MgAg2 (Immm), (001)-oriented surface, 17.7 Å film by EAM (force field) → surface energy 1.12 J/m2